First-principles data

When a pair of neutral Re and Ir atoms in vacuum (lowest-energy state found, with respect to the isolated atoms) is calculated with scalar-relativistic r2SCAN (remark: not checked against measurements; lacks spin-orbit coupling, which matters here), the interaction potential at an internuclear distance of 1.8 Å is -0.277 eV and the interaction potential at an internuclear distance of 2 Å is -3.402 eV.
We ran scalar-relativistic Hartree-Fock on an isolated pair of neutral Lu and Pb atoms (lowest electronic state found, relative to the separate atoms) (remark: not checked against measurements) and found that its interaction potential at an internuclear distance of 1 Å is 333.9 eV and its interaction potential at an internuclear distance of 1.1 Å is 215.9 eV.
When an isolated pair of neutral La and Pb atoms (lowest electronic state found, relative to the separate atoms) is calculated with scalar-relativistic MP2 (remark: not checked against measurements; less sure, as one determinant describes the pair poorly), the interaction potential at an internuclear distance of 0.8 Å is 965.9 eV.
We ran scalar-relativistic LDA on a pair of neutral Ta and Pb atoms in vacuum (lowest-energy state found, with respect to the isolated atoms) (remark: not checked against measurements) and found that its interaction potential at an internuclear distance of 0.45 Å is 7862.3 eV, its interaction potential at an internuclear distance of 0.5 Å is 5478.6 eV, its interaction potential at an internuclear distance of 0.6 Å is 2813.4 eV, its interaction potential at an internuclear distance of 0.7 Å is 1560.9 eV, its interaction potential at an internuclear distance of 0.8 Å is 905.4 eV and its interaction potential at an internuclear distance of 0.9 Å is 544.5 eV.
When a pair of neutral Hf and Hg atoms in vacuum (lowest-energy state found, with respect to the isolated atoms) is calculated with scalar-relativistic LDA (remark: not checked against measurements), the interaction potential at an internuclear distance of 1 Å is 310.8 eV.